| Crystal | System | Method | Remark | Result | measured |
|---|---|---|---|---|---|
| largely disordered IrZr electrode on a-ZrO$_{2}$, with 4.5 O/nm² at the interface | - | r2SCAN with HSE06 band edges | a learned potential made the glass; doubtful | hole barrier 3.985 eV | - |
| substitutional Pt on the Au site at the Au(001)/InP(001) interface | 0.72×10¹⁴ atoms/cm² | DFT-r2SCAN | an idealized interface; this method failed its lab check on Si and Ge | segregation energy (from the interior of Au) -0.17 eV; shift of the electron barrier (doped less clean) 0.02 eV | - |
| In$_{0.125}$Ga$_{0.875}$Sb/In$_{0.5}$Al$_{0.5}$As$_{0.4375}$Sb$_{0.5625}$ heterojunction, pseudomorphic on InP$_{0.75}$Sb$_{0.25}$(001) | - | HSE06 + spin-orbit coupling | - | electron barrier from the first layer into the second 0.040 eV; hole barrier from the first layer into the second 0.492 eV; computed first layer's gap 0.488 eV; computed second layer's gap 1.019 eV | - |
| P63/mmc Mg(10-10) on I41/amd GdVO4(110) | - | r2SCAN+rVV10 with HSE06 band edges | this method failed a lab check: a barrier's change between two metals on one substrate; 4f levels left out | electron barrier 0.36 eV; hole barrier 4.10 eV | - |
| Al$_{0.4375}$Ga$_{0.5625}$Sb/AlAs$_{0.1875}$Sb$_{0.8125}$ heterojunction, pseudomorphic on InAs(001) | - | HSE06 + spin-orbit coupling | - | electron barrier from the first layer into the second -0.026 eV; hole barrier from the first layer into the second 0.385 eV; computed first layer's gap 1.113 eV; computed second layer's gap 1.472 eV | - |
| P63/mmc V2AlC(0001) on Pmc21 AlInN2(100) [wurtzite (11-20)] | - | r2SCAN+rVV10 with HSE06 band edges | this method failed a lab check: a barrier's change between two metals on one substrate | electron barrier 0.02 eV; hole barrier 2.50 eV | - |
| Fd-3m Si(110) on P-4m2 Si3Ge(112) [diamond structure (110)] | - | r2SCAN+rVV10 with dielectric-dependent hybrid r2SCAN band edges | not checked against measurements | valence offset (film less substrate) -0.26 eV; conduction offset (film less substrate) 0.05 eV | the interface of Si with Si0.75Ge0.25: conduction band offset = 0 eV (in size, film, strained, on unstrained Si (y = 0), error 60 meV, in situ x-ray photoemission); the interface of Si0.75Ge0.25 with Si: valence band offset = 0.13 eV (Si0.75Ge0.25's edge is the higher) |
| ScIn$_{3}$ contact to InAlP$_{2}$(001) | - | r2SCAN with HSE06 band edges | this method failed its lab check | electron barrier 0.79 eV; hole barrier 1.44 eV | - |